At the r²SCAN level, CaPbCdO2ICl (space group Cm, #8) shows an average distance between Cl and its 3 nearest neighbours of 2.774 Å and an average distance between I and its 3 nearest neighbours of 3.315 Å.

According to r²SCAN, Ca4Cl5F3 (space group Pm, #6) has an average distance between Cl and its 3 nearest neighbours of 2.820 Å.

At the r2SCAN+D3(BJ) level, LuClI2 (space group P21/m) shows an average distance between Cl and its 3 nearest neighbours of 2.755 Å.

According to r2SCAN+D3(BJ), Sb4Se4I3Cl (space group Cm, #8) has an average distance between Cl and its 3 nearest neighbours of 2.884 Å and an average distance between I and its 3 nearest neighbours of 3.171 Å.